Computed values

At the DFT (r2SCAN) level, CaPtGe2 (space group Immm) shows a crystallographic density Dx of 8.03 g/cm3, an energy relative to competing phases of -22 meV per atom, an E_coh per atom of 4.66 eV/atom and a total DOS at the Fermi energy of 0.29 per eV per atom.